Simulation summary

Task: estimate the r²SCAN result for rhombohedral LaMgAg₄Zn₂ [R-3m].
Answer: absorption of a small sphere in water (400 to 700 nm) 27 μm²/μm³ and absorption of a small sphere in water (700 to 1350 nm) 3.0 μm²/μm³

Q: What does r²SCAN give for Rh3IrPt12 [P4/mmm]?
A: The volume is 15 Å³/atom.

Q: What does r²SCAN give for hexagonal Y₃NiAg₂In₃ [P-62m]?
A: The unscreened plasma energy of free electrons is 3.64 eV, the least unscreened plasma energy over polarisations is 2.69 eV, the lowest plasmon is 12.60 eV, the plasmonic quality −ε1/ε2 at 633 nm is 0.02, the sunlight absorbed by an opaque piece is 44 % and the daylight through a 10 nm film is 28 %.

Q: What does r²SCAN+rVV10 give for Ba2LaS3 [P-3m1]?
A: The band centre from the Fermi level (filled shells, S 3p) is -3.93 eV.

Q: What does r²SCAN give for monoclinic Ca₂MgPt₂Sn₃ [Cm]?
A: The absorption of a small sphere in water (400 to 700 nm) is 16 μm²/μm³ and the absorption of a small sphere in water (700 to 1350 nm) is 6.4 μm²/μm³.

Q: What does r²SCAN give for tetragonal Hf₄RhZn [P4/mmm]?
A: The electrons per atom (filled shells, Hf 5d) is 3.1, the band centre from the Fermi level (filled shells, Hf 5d) is -1.85 eV, the electrons per atom (filled shells, Rh 4d) is 8.3, the band centre from the Fermi level (filled shells, Rh 4d) is -3.13 eV, the electrons per atom (filled shells, Zn 3d) is 9.9 and the band centre from the Fermi level (filled shells, Zn 3d) is -7.37 eV.

Q: What does r²SCAN shifted to the HSE06 gap give for triclinic zinc disulfate [P-1]?
A: The onset of direct absorption at 1 per μm is 8.00 eV, the calculated onset above band gap is 0.99 eV, the onset of direct absorption at 10 per μm is 8.35 eV, the direct absorption at 589 nm is 0.00 per μm and the efficiency of an ideal solar cell 0.5 μm thick by direct absorption is 0.0 %.

Q: What does HSE give for cubic Ba₄Cu₃SnO₉ [Pm-3n]?
A: The calculated least direct gap is 2.76 eV and the calculated band gap with spin-orbit coupling is 2.32 eV.

Task: estimate the r²SCAN+U shifted to the HSE06 gap result for rhombohedral cerium(III) oxyfluoride.
Answer: onset of direct absorption at 1 per μm 3.60 eV, calculated onset above band gap 0.19 eV, onset of direct absorption at 10 per μm 7.24 eV, direct absorption at 589 nm 0.00 per μm and efficiency of an ideal solar cell 0.5 μm thick by direct absorption 0.8 %

Task: estimate the r²SCAN result for orthorhombic Na₄AuTl [Fmmm].
Answer: electrons per atom (filled shells, Au 5d) 9.8, band centre from the Fermi level (filled shells, Au 5d) -4.40 eV, electrons per atom (filled shells, Tl 6s) 1.6, band centre from the Fermi level (filled shells, Tl 6s) -6.30 eV, electrons per atom (filled shells, Tl 6p) 2.7 and band centre from the Fermi level (filled shells, Tl 6p) -1.13 eV

Task: estimate the r²SCAN+U result for monoclinic NaCrF₄ [P2₁/c].
Answer: quadrupole coupling size (Cr) 11.5 MHz and highest NQR line (Cr) 5.76 MHz

Task: estimate the HSE result for cubic BiRhTe [P2₁3].
Answer: calculated least direct gap 0.62 eV, calculated band gap with spin-orbit coupling 0.28 eV and calculated least direct gap with spin-orbit coupling 0.55 eV